formula, system, functional, remark, result
α-cristobalite SiO2(101) slab bearing 4.9 single silanols (≡Si-OH) per square nanometer of surface, "band of the Hf-O stretch of OH bonded to Hf (one mode per cell) at the reacting site after the step Hf-O-H* + AlMe3 → Hf-O-AlMe2* + CH4 (earlier: HfCl4 binds at O-H and loses Cl as HCl, then H2O replaces the grafted group's Cl with OH, releasing HCl (three times)), 1.6 nm² supercell", DFT (PBEsol), "not checked against measurements; the product may have lower forms; less sure, as it couples to atoms that were held; rough, from few k-points", IR intensity per cell summed over both in-plane directions 46 km/mol
"β-Si3N4(0001) (NH2: 6.0 nm⁻², NH: 6.0 nm⁻²)", "band of the twist of SiH2 bonded to I and N (mixed with the bend of NH bonded to two Si; one mode per cell) at the reacting site after the step N-H* + SiH2I2 → N-SiH2I* + HI, 1.5 nm² supercell", r2SCAN+rVV10, not checked against measurements; the product may have lower forms, "infrared intensity I⊥ (per cell, field perpendicular to the surface plane) 30 km/mol"